[r2SCAN+rVV10] triclinic C20H8F2Mn2O8S2 (P-1, #2): calculated density = 1.862 g/cm^3, average nearest-neighbor distance = 1.213 Å, a-axis lattice constant = 7.930 Å, unit-cell edge length b = 8.864 Å, unit-cell edge length c = 9.458 Å, mean distance between the F site and its first-shell neighbors = 1.353 Å
[BEEF-vdW] Sr2RuFeO6 (C2/m), -0.5% uniaxial strain along [100]: electronic density of states near the Fermi level (within about 0.2 eV) = 0.535 states/eV per atom, spin polarization near E_F = 56.50 %
[WC] Sn3PbSe2Te2 (Fmm2) (remark: doubtful: it includes the strain energy of another functional's geometry): formation enthalpy = -0.3 eV atom⁻¹
[HSE06] rhombohedral sodium indium iodide (NaIn4I5) (R-3m, #166), (0001)-plane biaxial strain: +3.6%, cell clamped out of plane: average nearest-neighbor distance = 3.532 Å, minimum distance from Na to its nearest neighbors = 3.418 Å, first-shell Na bond distance (max.) = 3.418 Å
[r²SCAN] Li3MgIr4Zn4 (Cm): calculated density = 10.95 g/cm^3, average nearest-neighbor distance = 2.617 Å, a-axis lattice constant = 5.536 Å, unit-cell edge length b = 8.529 Å, unit-cell edge length c = 7.037 Å, conventional-cell β = 101.1 deg
[MACE-MPA-0 (machine-learned potential)] orthorhombic intermetallic LaZr2Pb (Cmcm, #63): G_H = 21.95 GPa, E_VRH = 58.93 GPa, Voigt-Reuss-Hill Poisson ratio ν_VRH = 0.342, polycrystalline longitudinal sound velocity = 3.440 km s⁻¹, aggregate shear-wave velocity V_S = 1.685 km s⁻¹, θ_D^el = 184.7 K
[r²SCAN] monoclinic ordered Mn2Pd4Mg0.5Zn0.5Bi (C2/m, #12): cell volume per atom = 16 A^3/atom
[TM] anti-La2O3-type trimagnesium dinitride: cell volume per atom = 11 A^3/atom
[r²SCAN] rhombohedral potassium scandium indium bromide (KScIn2Br6) (R3, #146), under an applied pressure of 6 GPa: cell volume per atom = 28 A^3/atom
[MACE-MPA-0 (machine-learned potential)] tetragonal intermetallic MgPd6Ga (P4/mmm, #123): formation enthalpy = -0.5 eV atom⁻¹
[HSE06+D3(BJ)] hexagonal niobium disulphide (NbS2) (P63/mmc, #194) (remark: doubtful: it includes the strain energy of another functional's geometry): formation enthalpy = -1.2 eV atom⁻¹ [measured: NbS2 (phase not stated): formation enthalpy -356 kJ/mol, or -1.23 eV/atom (298.15 K)]
[PBEsol] CoCu (R-3m), at 10 GPa: cell volume per atom = 10 A^3/atom
[LDA] Sn3ZnS4 (R-3m) (remark: doubtful: it includes the strain energy of another functional's geometry): formation enthalpy = -0.5 eV atom⁻¹
[r²SCAN] Mn2TiS4 (Cm): a-axis lattice constant = 13.19 Å, unit-cell edge length b = 3.537 Å, unit-cell edge length c = 6.274 Å, calculated density = 3.646 g/cm^3, average nearest-neighbor distance = 2.451 Å, conventional-cell β = 117.2 deg
[PBEsol] Mg2Hf7O16 (R-3): cell volume per atom = 12 A^3/atom
[HSE06] trigonal O6PPtTl (P312, #149): calculated smallest direct gap = 2.399 eV